Simulation summary

crystal & symmetry & case & method & remark & result \\
\hline
monoclinic ZrO2 & P21/c & Si on Zr's site next to a vacancy of O, charge +2, at a 4-fold site of O and a 3-fold site of O, C1 symmetry, local vibrational mode: the highest of 2, mainly a stretch of O-Si & r2SCAN & its lab check passed, but had no case like this; may lie within the host's longitudinal optical band & Δω$_{harm}$ (²⁸Si→³⁰Si at defect Si) -5.5 cm-1; harmonic isotopic shift on replacing ¹⁶O with ¹⁸O at a site 1.66 Å from the defect's Si -32.3 cm-1 \\
monoclinic HfO2 & P21/c & Si on Hf's site next to W on Hf's site, net spin 2 μB at charge 0 and 1 μB at charge -1, in a metastable form at charge -1 & DD-r2SCAN & the host also self-traps holes; such values missed their lab check & emission linewidth at 0 K for hole capture by the -1 charge state 0.49 eV \\
Cl interstitial in amorphous In-Zn-O (In:Zn = 2:1) & - & site where the defect resides as a chloride anion in charge state -1, Cl coordinated by Zn (2.32 Å), Zn (2.35 Å) and In (2.60 Å), Fermi level at the conduction band minimum, relative to ½Cl$_2$ & HSE06 & a learned potential made the glass; not checked against measurements; one site in one model; includes a lasting rearrangement of the glass & charged-state formation energy (q = -1) -0.24 eV \\
β-Si$_3$N$_4$(0001) with 6.0 NH$_2$/nm² and 6.0 NH/nm² & - & band of the Si-N stretch of NH bonded to Hf and Si (one mode per cell) at the reacting site after the step N-H* + Hf(NMe2)4 → N-Hf(NMe2)3* + HNMe2, 1.5 nm² surface cell & rev-vdW-DF2 & not checked against measurements; the product may have lower forms & infrared intensity per cell for polarization perpendicular to the surface 29 km/mol \\